Simulation summary

r2SCAN predicts that rhombohedral Al8Na2Zn9 [R-3m] has an energy of formation of -0.01 eV/atom.
r2SCAN gives tetragonal Al4AuCu [P4/mmm] an energy of formation of -0.34 eV/atom.